GGA-PBEsol run on (2×1)-reconstructed Si(100) surface with each dimer capped by one NH₂ and one H and all NH₂ on the same side of the row, band of the rock of NH2 bonded to Si (3 modes per cell) at the reacting site after the step N-H* + MoO2Cl2 → N-MoO2Cl* + HCl, supercell cross-section 1.2 nm² (remark: the product may have lower forms) finished: intensity-weighted average harmonic wavenumber = 824 cm⁻¹
binary-encounter-Bethe (BEB) theory on Hartree-Fock orbitals with an ωB97M-V threshold run on gaseous Ru(PhEt)(cod), name: (1,5-cyclooctadiene)(ethylbenzene)ruthenium (remark: not checked against measurements) finished: total ionisation cross section σ_ion for 8 eV electrons = 0.528 Å², total ionisation cross section σ_ion for 10 eV electrons = 1.85 Å², total ionisation cross section σ_ion for 12 eV electrons = 3.96 Å²
optB88-vdW//rev-vdW-DF2 run on reaction SiH3CH3* → SiH2CH3* + H* on Si-terminated PtSi(011) (axes b < a < c) precovered with 3.8 CH3 per nm², cell cross-section 1.58 nm^2 (remark: not checked against measurements) finished: Δ_rE for separately adsorbed species = -1.21 eV
HSE06 ΔSCF run on Si3N4 on the polar faces of Al0.25Ga0.75N, N atom (bonded to 3 Si at 1.73 to 1.88 Å; 3.5 Å from the defect's centre; 3.7 Å into the amorphous Si3N4 from the interface at the metal face (0001) of Al0.25Ga0.75N) at an N vacancy (charge -1; 5.3 Å into the amorphous Si3N4 from the interface at the N face (000-1) of Al0.25Ga0.75N) in a stack (remark: atoms' shifts narrowly missed their lab check; one small model of the interface; includes this model's interface dipole) finished: N 1s XPS chemical shift relative to the average binding energy inside defect-free Al₀.₂₅Ga₀.₇₅N = -0.45 eV
PBE0-D3(BJ) on r2SCAN+rVV10 geometries run on amorphous-phase La₂O₃, reaction La-O + H2O → La-OH + H-O of one molecule with one La-O bond, one site picked for a low TS, d(La–O) = 2.45 Å, CN(attacked La) = 6 O, CN(leaving O) = 4 La, ∠La–O–La = 91°, 102°, 152° to the bond (remark: barely checked against measurements; a learned potential made the glass; other bonds change too; probably about 0.2 eV too low, to judge by coupled cluster on molecules; the search is unsure in glasses with a metal; next to no barrier is left with zero-point energy; the attacked bond doesn't fully break) finished: reaction barrier measured from the molecule's most stable state beside the bond = 0.05 eV
r²SCAN run on zinc substituting for hafnium near the interface of amorphous HfO₂ on amorphous In₃GaZn₂O₈, a-HfO₂ side, 2.0 Å from interface 1, site with 8 O nearest neighbors (remark: one site in one model; a metastable level in HSE06; includes a wider rearrangement of the stack; involves a charge at which the stack's own anions bond to each other; not converged with the cell's size; the same calculation in HSE06 missed its lab check) finished: defect level (0/-1) above E_V of a-In₃GaZn₂O₈ = 0.52 eV
r2SCAN+rVV10 run on borosilicate glass with four B to 15 Si (modelled as Si30B8O72), reaction Si-O + H2 → Si-H + H-O of one molecule with one Si-O bond, at one 1.62 Å bond picked as typical, with the attacked Si bonded to 4 O, and the leaving O to 2 Si at an angle of 136° to the bond, with the molecule beside it, before it reacts (remark: the glass is a bond-switching model) finished: Si···O separation of the attacked centre and the leaving atom = 1.62 Å, distance from the molecule-derived attacking H to the attacked Si site = 3.13 Å, attacking hydrogen–transferred hydrogen separation = 0.74 Å, leaving O–transferred H separation = 2.61 Å
r²SCAN run on a-In–Ga–Zn–O with cation ratio In:Ga:Zn = 1:1:2, O atom (bonded to 2 Ga and 1 Zn; 1.76 Å from the defect) at interstitial H (charge +1; as a hydroxyl; nearest metals Zn at 2.4 Å, Zn at 2.6 Å, Ga at 2.6 Å, In at 2.8 Å and Ga at 2.8 Å) (remark: not checked against measurements; a learned potential made the glass; without the cell's charged background, about 0.2 eV higher per unit of positive charge; with the core hole its sign may differ) finished: O 1s binding energy shift in the initial-state approximation, relative to the O mean in the pristine film = 0.68 eV, change in the atom's initial-state O 1s binding energy on introducing the defect = 0.53 eV
r2SCAN ΔSCF on r2SCAN+rVV10 geometries run on pristine (010) facet of Pnma NiSi (smallest lattice constant b), Hf atom (bonded to 3 N and 5 C) of intact adsorbed HfCp(NMe2)3, adsorbate coverage of 0.44 per nm² (remark: not checked against measurements; the thin slab distorts; the surface is metastable, as it has a lower form; less sure for a transition metal in a compound) finished: core-level Hf 4f7/2 binding-energy shift (relative to Hf bonded to 3 N and 5 C in gaseous HfCp(NMe2)3, after adding the adsorbate-free surface's work function) = 0.46 eV, initial-state part of the Hf 4f7/2 shift (relative to Hf bonded to 3 N and 5 C in gaseous HfCp(NMe2)3, after adding the adsorbate-free surface's work function) = 2.58 eV, final-state (screening) part of the Hf 4f7/2 shift (relative to Hf bonded to 3 N and 5 C in gaseous HfCp(NMe2)3, after adding the adsorbate-free surface's work function) = -2.12 eV
harmonic transition-state theory on RPBE//rev-vdW-DF2 run on step TiF₄* + SiCl₃* → TiF₃* + SiCl₃F* on the Si/Ti-terminated (131) facet of C54-TiSi₂ (axes a < b < c) (remark: further bonds break past the saddle) finished: log10 of the site-normalized forward rate constant in s⁻¹ at unit coverages, 200 °C = -2.3, log10 of the site-normalized forward rate constant in s⁻¹ at unit coverages, 300 °C = 0.3, log10 of the site-normalized forward rate constant in s⁻¹ at unit coverages, 400 °C = 2.1, log10 of the backward rate constant in site⁻¹ s⁻¹ at 300 °C and unit coverages = 9.0
HISS run on Cl interstitial in amorphous In-Ga-Zn-O (In:Ga:Zn = 1:4:1) (remark: a learned potential made the glass; not checked against measurements; a lower hop is often missed; one hop doesn't show how mobile it is) finished: σ(E_a) over sites, lowest single hop of Cl, q = -1 = 0.67 eV
RPBE//rev-vdW-DF2 run on reaction SiHCl₃* → SiCl₃* + H* on Si-terminated MnP-type RhSi(011) (axes b < a < c) precovered with 7.6 Cl per nm², cell cross-section 1.58 nm^2 (remark: the layer rearranges into a higher form than its reference, and a lower one may exist; it binds differently on the clean surface) finished: difference in gas-referenced transition-state energy between the covered and clean surfaces (covered − clean) = 2.41 eV
harmonic transition-state theory on optB88-vdW//rev-vdW-DF2 run on reaction Mo((CH₃)₃CN)2(N(CH₃)₂)2* → Mo((CH₃)₃CN)2(N(CH₃)₂)* + N(CH₃)₂* on Mo(321) precovered with 5.4 Si per nm², cell cross-section 1.67 nm^2 (remark: the same calculation in rev-vdW-DF2 missed its lab check on clean surfaces' barriers; may be too fast, as any rise to the separated fragments isn't counted) finished: log10(k_f/s⁻¹) at 200 °C = 12.5, log10(k_f/s⁻¹) at 300 °C = 12.6, log10(k_f/s⁻¹) at 400 °C = 12.7, log10 of the probability of reaction per surface impingement from the gas at 300 °C = 0.0
r²SCAN run on Cu2O [Pn-3m], interstitial H, net spin 0 μB at charge +1 and 1 μB at charge 0, in a metastable form at charge +1 finished: total mass-weighted distortion ΔQ (+1/0) = 1.41 amu^½ Å, maximum ionic displacement between the +1 and 0 charge states = 0.05 Å
HSE06 (relaxed in HSE06) run on interstitial F in non-crystalline Ga-Zn oxide of metal ratio Ga:Zn = 2:1, site where it relaxes to a fluoride ion in charge state -1, F coordinated to two Zn atoms at 1.87 and 2.02 Å, E_F at the CBM, relative to ½F₂ (remark: a learned potential made the glass; not checked against measurements; one site in one model; includes a lasting rearrangement of the glass) finished: formation energy at charge -1 = -4.46 eV
r2SCAN+rVV10 run on 5-fold site on the GaF₃(011̄2) surface, ligand transfer F* + AlCl(CH3)2 → Cl* + AlF(CH3)2, which hands Cl to a top Ga atom (originally bonded to 5 F), 2.01 nm^2 surface supercell (remark: not checked against measurements; the ligand ends on another atom) finished: energy of the separated products relative to the most strongly bound state found = 2.67 eV
r2SCAN on r2SCAN+rVV10 geometries run on hydrogenated amorphous Si network (H₁₂Si₁₀₈) in which 10% of the atoms are H, reaction Si-Si + HCl → Si-Cl + H-Si of one molecule with one Si-Si bond, attack on Si bonded to 4 Si at one representative 2.41 Å bond, displacing Si bonded to 4 Si at 90°, 107° and 118° to the breaking bond (remark: barely checked against measurements; a learned potential made the glass; other bonds change too; probably about 0.2 eV too low, to judge by coupled cluster on molecules; the highest of 2 saddles) finished: reaction barrier measured from the molecule's most stable state beside the bond = 0.20 eV
ωB97M-V/SMD//B3LYP-D4 run on aqueous H₂O₂/F⁻ oxidation of the Si-Ge bond in a SiH(OH)₂-GeH₃ cluster representing SiGe, 3 more explicit waters, c(etchant) = 1 mol/L, etchant preassembled, oxidation in multiple steps (remark: this method missed its lab check) finished: electronic energy of the entrance-channel complex relative to the separated-reactant asymptote = -50.0 kJ mol⁻¹, ΔE‡_el (separated reactants → TS1, Si-F bond formation) = -25.7 kJ mol⁻¹, electronic energy of intermediate 1 (adduct) referenced to the infinitely separated reactants = -42.7 kJ mol⁻¹, relative electronic energy of TS2 (Si-Ge scission, separated reactants as zero) = -30.7 kJ mol⁻¹, electronic energy of the second intermediate (bond cleaved, new group on the central atom) relative to the separated reactants = -59.3 kJ mol⁻¹, electronic energy of the third transition state relative to the separated reactants (Ge-O forms, O-O breaks and 2 H transfers) = -3.0 kJ/mol
HSE run on zinc monoxide (ZnO), Na_{Zn}–N_{O} pair, +2 charge state, S = 1, near-C1 symmetry (remark: such values missed their lab check; not corrected for spin contamination; values under 150 MHz may be the supercell's) finished: spin-spin contribution to the zero-field splitting D = 34119 MHz, magnitude of the zero-field splitting parameter E (spin-spin contribution only) = 34 MHz
r²SCAN run on hydroxylated α-Al2O3(0001), with 15.3 bridging OH per nm², then modified (OH replaced by Cl: 0.7 per nm²), recoil ejection of Cl from the surface, Cl knocked outward at 0° to the surface normal, no atom higher, 1 Cl-Al bond to the substrate, 1.37 nm² supercell at 0 K finished: pre-recoil Cl–Al bond distance between the kicked species and the surface = 2.44 Å, atoms-in-molecules (AIM) charge on the kicked Cl before the impulse = -0.82 e, mean partial charge from Bader analysis on the aluminum attached to it before momentum transfer = 2.49 e
r2SCAN-D4/SMD//B3LYP-D4 run on the aqueous cleavage of the Si-N bond of Si(SiH3)2(NH2)-NHSiH3 (a cluster model of silicon-rich nitride) by HF, 3 further explicit waters, etchant at 1 mol/L, associative path (remark: this method missed its lab check) finished: Gibbs free energy of the reactant complex relative to the separated reactants at 25 °C = 2.8 kJ mol⁻¹, G_rel of the 1st TS (forming Si–F bond, 25 °C, zero at separated reactants) = 13.4 kJ mol⁻¹, G_rel of the 1st intermediate (adduct, T = 25 °C, referenced to separated reactants) = -31.9 kJ mol⁻¹, ΔG(TS2, 2 H transfers) vs. separated reactants at 25 °C = 28.6 kJ mol⁻¹, G(INT2, adduct) − G(separated reactants) at 25 °C = -1.5 kJ mol⁻¹, product-complex free energy at 25 °C, referenced to the free reactants = -61.1 kJ mol⁻¹
TASK run on twofold-coordinated O with a dangling bond (bonded to two Hf) near the a-HfO₂/monolayer-MoS₂ interface, distance from interface 2 into the amorphous HfO₂: 1.2 Å (remark: one site in one model; the defect moves or rebonds away from this site; the same calculation in HSE06 missed its lab check) finished: E_t − E_V (+1/-1, ML MoS₂) = 0.25 eV
HISS run on gallium mononitride (GaN), Li_{Ga}–Al_{Ga} pair, spin magnetic moments of 1 and 0 μB in charge states -1 and -2, respectively (remark: such barriers missed their lab check, and real ones can be far lower) finished: classical electron trapping barrier from configuration-coordinate potential energy curves, defect charge -1 before capture = 0.70 eV, Marcus-theory energy barrier to electron capture, initial charge -1 = 0.72 eV, Marcus hole-capture barrier, q = -2 = 0.14 eV
HSE run on monoclinic zirconium(IV) oxide [P2₁/c], Oᵢ–Si_{Zr} pair, charge -1, spin 1/2, about C1 symmetry, nucleus: O with 3 Zr at 2.01 to 2.16 Å and 1 O at 2.29 Å, 2.29 Å from the atom with the most spin (remark: this charge is never the stable one) finished: isotropic part of the ¹⁷O hyperfine tensor = -4.86 MHz, uniaxial hyperfine constant b of the oxygen-17 nucleus (A∥ = a + 2b) = -4.77 MHz, e²qQ/h for ¹⁷O = 2.63 MHz, asymmetry parameter of the electric-field-gradient (EFG) tensor = 0.29, spin-up minus spin-down electron count in the atom's Voronoi cell = 0.024 electrons, integrated s spin density inside the atomic PAW sphere = 0.001 electrons